| compound | space group | system | expt. | method | remark | result |
|---|---|---|---|---|---|---|
| tetragonal scheelite bismuth vanadium tetraoxide | I41/a | (001) slab, slab thickness = 8.7 Å | - | GGA-PBEsol | - | ionisation energy 7.20 eV |
| trigonal Si3H | P-3m1 | two-dimensional crystal, 1 monolayer | - | GGA-PBEsol | - | ionisation energy 4.60 eV |
| monoclinic indium orthotantalate | - | (010) slab, slab thickness = 17.4 Å | - | PW91 | - | calculated smallest direct gap 2.943 eV |
| monoclinic TeSeO6 | C2 | two-dimensional crystal, 1 monolayer | - | r2SCAN+D3(BJ) | - | ionisation energy 9.60 eV |
| rhombohedral lithium tantalum niobium oxide Li2TaNbO6 | R3 | Mg substituting for Li (site 1 of 2), 1 out of 8 | - | GGA-PBE | - | substitution energy E_sub 0.19 eV |
| cubic Mo6IrAu intermetallic | Pm-3 | Li substituting for Au, 1 out of 4 | - | GGA-PBE | - | substitution energy E_sub 0.19 eV |
| Mg3Sn | P63/mmc | - | - | LDA | - | D(E) averaged from about 0.4 eV below to about 0.4 eV above E_F 0.428 states/eV per atom |
| matlockite-type yttrium oxide chloride | - | (100) slab, slab thickness = 7.8 Å | - | GGA-PBEsol | - | CBM depth below vacuum 1.13 eV |
| WReSe4 | Cm | sheet, 2 layers | - | optB88-vdW | - | work function Φ 4.37 eV |
| CdHg3Zn4Se8 | R3m | - | - | Stillinger-Weber (force field) | - | B_0 59 GPa |
| WTi3C4 | R-3m | (11-20) surface, 7.7 Å film | - | r2SCAN+SOC | doubtful: it includes the strain energy of another functional's geometry | surface formation energy 3.50 J/m2 |
| monoclinic ordered Sn0.5Ge0.5S | Cm | (010) slab, slab thickness = 3.9 Å | - | r²SCAN | - | ionisation energy 5.08 eV |
| hexagonal ordered InSe0.5S0.5 | P63mc | two-dimensional crystal, 1 monolayer | - | optB88-vdW | doubtful | CBM depth below vacuum 4.88 eV |
| ZnSiN2 | R3m | Ga substituting for Zn, 1 in 7 | - | PBE+D3(BJ) | - | unit-cell parameter a 3.078 angstrom; cell parameter along the c axis 15.46 angstrom; mean distance between the dopant and its 4 nearest neighbours 1.927 angstrom; ΔV_atom/V_atom 0.576 % |
| monoclinic Sn2SiGeO8 | C2 | - | - | GGA-PBEsol | doubtful | mean interatomic distance between silicon and its 4 nearest neighbouring atoms 1.647 angstrom; mean interatomic distance between germanium and its 4 nearest neighbouring atoms 1.776 angstrom |
| trigonal lanthanum neodymium oxide LaNdO3 | P3m1 | (11-20) slab, slab thickness = 3.8 Å | - | LDA | - | CBM depth below vacuum 2.49 eV |
| InGaSeTe | P3m1 | I substituting for Te (next to 3 Ga), 1 in 8 | - | PBE+D3(BJ) | - | unit-cell parameter a 4.064 angstrom; cell parameter along the c axis 16.79 angstrom; mean distance between the dopant and its 3 nearest neighbours 2.836 angstrom; ΔV_atom/V_atom 0.194 % |
| Ca3Cu2O4Cl2 | I4/mmm | (101) surface, 11.4 Å film | - | r²SCAN | - | D(E) averaged from about 0.2 eV below to about 0.2 eV above E_F 0.177 states/eV per atom |
| cubic magnesium monoxide (MgO) | Fm-3m | (001) slab, slab thickness = 8.5 Å | surface energy 1.2 J/m² ((001) face, extrapolated to 0 K, cleavage or contact angle) | LDA | - | surface formation energy 1.30 J/m2 |
| trigonal TiW2 intermetallic | P-3m1 | - | - | GGA-PBEsol | - | D(E) averaged from about 0.2 eV below to about 0.2 eV above E_F 1.059 states/eV per atom; average Fermi velocity 3.826 10⁵ m/s |
| InGa3AsPSb2 | Cm | (010) surface, 8.4 Å film | - | r²SCAN | - | CBM depth below vacuum 3.91 eV |
| orthorhombic ordered AlSb0.5As0.5 | Pmc21 | - | - | PET-OMAD-S (machine-learned potential) | - | B_0 58 GPa |
| rhombohedral magnesium scandium gallium oxide MgScGaO4 | R3m | - | - | r²SCAN | - | conduction-band effective mass 0.44 m_0 |
| rhombohedral ordered Mg0.5Cd0.5S | R3m | (11-20) slab, slab thickness = 6.1 Å | - | LDA | - | ionisation energy 6.12 eV |